DFT results

Formula	System	Functional	Remark	ΔBE(O 1s) vs. O bonded to C and Si in TEOS(g) [eV]
amorphous InGaZnO4 with 6.9 OH per nm²	O atom (in C6H15O3Si; bonded to C and Si) of the adsorbed product of the step O-H* + Si(OEt)4 → O-Si(OEt)3* + EtOH, coverage 0.86 per nm²	HSE06 ΔSCF on r2SCAN+rVV10 geometries	not checked against measurements; one small patch, and a learned potential made the glass; the surface is metastable, as it has a lower form; the product may have lower forms	-0.70